First-principles data

Compound, Case, Method, Remark, "EB(Si 2p3/2) (adsorbate-free surface E_vac = 0, calibrated to one experimental line) [eV]", Si 2p3/2 core-level shift with respect to the substrate line [eV]
bare Si(100) in the p(2×2) buckled-dimer reconstruction, "surface Si atom (bonded to 3 Si, and to Si of the adsorbate; 0.3 Å below the adsorbate-free surface's top heavy atom) beside intact adsorbed Si2Cl6, coverage 0.85 per nm²", HSE06 ΔSCF on r2SCAN+rVV10 geometries, "its lab check passed, but had no case like this; at best metastable, as a reacted form is lower", 104.53, 0.23